Calculated properties

amorphous In-Ga-Zn-O (In:Ga:Zn = 2:1:3), O atom (bonded to 2 In, 1 Ga and 1 Zn; 3.07 Å from the defect) at an O vacancy holding one H (charge +1; as H on metal; the missing O was bonded to 2 In and 2 Zn; nearest metals Zn at 2.0 Å, In at 2.3 Å, In at 2.3 Å, Zn at 3.0 Å and Zn at 3.1 Å) by DFT (r2SCAN) (remark: such values missed their lab check; a learned potential made the glass) → quadrupole coupling C_Q of ¹⁷O -2.85 MHz, field-gradient asymmetry η 0.67